DFT results

Y$_2$SnC (P6$_3$/mmc) by r²SCAN → electronic DOS in a window of about ±0.2 eV centered on the Fermi energy 0.302 states/eV per atom, modulus of rigidity (Hill average) 54.82 GPa, aggregate Young's modulus Y (VRH) 135.0 GPa, C11 154.8 GPa, C12 51.93 GPa, C13 42.04 GPa
V$_6$C$_3$B (R3) by r²SCAN → electronic DOS in a window of about ±0.2 eV centered on the Fermi energy 0.529 states/eV per atom
Mg$_3$Pt$_2$Ga$_4$ (C2/m) by GGA-PBEsol → electronic DOS in a window of about ±0.2 eV centered on the Fermi energy 0.272 states/eV per atom
TiSeTe (P2$_1$/m) by r2SCAN+D3(BJ) → electronic DOS in a window of about ±0.2 eV centered on the Fermi energy 0.317 states/eV per atom